Ir₂RhAl₃ intermetallic in Cmmm by PET-OMat-S (machine-learned potential) -> volume 13.6 Å³/atom
Ta₂Si₃C₅ in P3m1 by r2SCAN -> volume 11.9 Å³/atom
HgMg3S2Se2 in Pmm2 by HSE06 -> volume 25.2 Å³/atom
ordered LaZnAs₀.₅P₀.₅ in C2/m by HSE06 -> volume 21.7 Å³/atom
ordered AlP₀.₅As₀.₅ in P3m1, under an applied pressure of 0.5 GPa by GFN1-xTB (tight binding) -> volume 21.3 Å³/atom
barium copper gallium silicide BaCuGaSi₂ in I-4m2 by r2SCAN -> volume 19.8 Å³/atom
sodium lithium lanthanum phosphide NaLi₂LaP₂ in P-3m1 by SCAN -> volume 19.2 Å³/atom
scandium nickel germanide Sc₂Ni₂Ge in Immm, +2% (010) biaxial strain by PET-OMAD-S (machine-learned potential) -> volume 15.7 Å³/atom